r²SCAN+rVV10 gives monoclinic TaOIBrCl (space group C2/m) a mean atoms-in-molecules (AIM) charge on Ta of 2.57 e, a mean atoms-in-molecules (AIM) charge on O of -1.18 e, a mean atoms-in-molecules (AIM) charge on I of -0.31 e, a mean atoms-in-molecules (AIM) charge on Br of -0.55 e and a mean atoms-in-molecules (AIM) charge on Cl of -0.53 e. r²SCAN+rVV10 gives C11H11N5O5 (space group P-1) a calculated E$_{g}$^dir of 1.34 eV.